The reaction C3H9Si* + H2 → C3H10Si + H* at a full inhibitor layer of (dimethylamino)trimethylsilane (bound by SiMe3(NMe2) + H* → SiC3H9* + C2H7N; 0.7 per nm²) on methylated a-SiO2 (SiOCH model) with 2.8 Si-CH3 and 1.4 OH per nm² (1.45 nm² cell, gas at 10 Pa) was studied in transition-state theory on optB88-vdW//r2SCAN+rVV10 (remark: r2SCAN+rVV10 missed its lab check on layers' densities and losses; one patch of a glass that a learned potential made; the slab may have a lower form), where its Arrhenius activation energy for reaction from the adsorbed state (250 °C) equals 2.56 eV, its decadic logarithm of the rate coefficient in s⁻¹ for reaction out of the adsorbed state at 250 °C equals -15.8, its log10 of the reverse rate constant in s⁻¹ at 250 °C equals -3.1, its Ea for desorption of the gaseous product (Arrhenius, 250 °C) equals 0.52 eV, its log10 of the rate coefficient for desorption of the gaseous product in s⁻¹ at 250 °C equals 10.7 and its base-10 logarithm of the reactive sticking coefficient, 250 °C equals -27.4.
The reaction O-H* + butanal → O-(butanal·H)* on β-Si3N4(0001) with 6.0 OH and 6.0 NH per nm² (1.50 nm² cell, gas at 10 Pa) was studied in transition-state theory on HSE06-D3(BJ)//r2SCAN+rVV10 (remark: r2SCAN+rVV10 missed its lab check on sticking probabilities; an unconfirmed saddle; the slab has a lower form; with estimated vibrations), where its Arrhenius activation energy for reaction from the adsorbed state (250 °C) equals 0.87 eV, its decadic logarithm of the rate coefficient in s⁻¹ for reaction out of the adsorbed state at 250 °C equals 2.7, its log10 of the reverse rate constant in s⁻¹ at 250 °C equals 3.6 and its log10 of the site-normalized forward reaction rate in s⁻¹ at 250 °C, treating the reaction as irreversible equals -3.5.
Within transition-state theory on r2SCAN+rVV10, the reaction Ru(cymene)(chd) → C16H21Ru* + H* (by C-H scission; Ru(cymene)(chd) = (1,3-cyclohexadiene)(p-cymene)ruthenium) at a full inhibitor layer of aniline (bound by aniline → C6H6N* + ½ H2; 1.9 per nm²) on bare Ru(0001) surface (1.57 nm² cell, gas at 10 Pa) (remark: not checked against measurements; with estimated vibrations) is found to have an Arrhenius activation energy for reaction from the adsorbed state (250 °C) of 0.64 eV, a log₁₀ of the Arrhenius prefactor for the surface reaction starting from the adsorbed state, in s⁻¹, at 250 °C of 12.3, a decadic logarithm of the rate coefficient in s⁻¹ for reaction out of the adsorbed state at 250 °C of 6.1, a log10 of the reverse rate constant in s⁻¹ at 250 °C of 7.6 and a base-10 logarithm of the reactive sticking coefficient, 250 °C of -2.4.
Within transition-state theory on rev-vdW-DF2//r2SCAN+rVV10, the reaction SiH2(NEt2)2 → SiH2(NEt2)* + NEt2* (SiH2(NEt2)2 = bis(diethylamino)silane) at a full inhibitor layer of (dimethylamino)trimethylsilane (bound by SiMe3(NMe2) → SiC5H14N* + ½ H2; 2.0 per nm²) on bare W(110) (1.48 nm² cell, gas at 10 Pa) (remark: not checked against measurements; from a constrained structure, not a true saddle; other bonds change too; the inhibitors move aside, over an unknown barrier; the top may be a constrained point on the way into the layer; with estimated vibrations) is found to have an Arrhenius activation energy for reaction from the adsorbed state (250 °C) of 0.65 eV, a decadic logarithm of the rate coefficient in s⁻¹ for reaction out of the adsorbed state at 250 °C of 5.4, a log10 of the reverse rate constant in s⁻¹ at 250 °C of -1.3 and a base-10 logarithm of the reactive sticking coefficient, 250 °C of -9.1.
The reaction OH* + FC6H4NH2 → C6H5FN* + H2O on OH-terminated amorphous Al2O3 (7.2 OH nm⁻²) (1.11 nm² cell, gas at 10 Pa) was studied in transition-state theory on HSE06-D3(BJ)//r2SCAN+rVV10 (remark: r2SCAN+rVV10 missed its lab check on sticking probabilities; one patch of a glass that a learned potential made; the slab has a lower form), where its Arrhenius activation energy for reaction from the adsorbed state (250 °C) equals 1.43 eV, its decadic logarithm of the rate coefficient in s⁻¹ for reaction out of the adsorbed state at 250 °C equals -1.4, its log10 of the reverse rate constant in s⁻¹ at 250 °C equals 7.7 and its base-10 logarithm of the reactive sticking coefficient, 250 °C equals -6.8.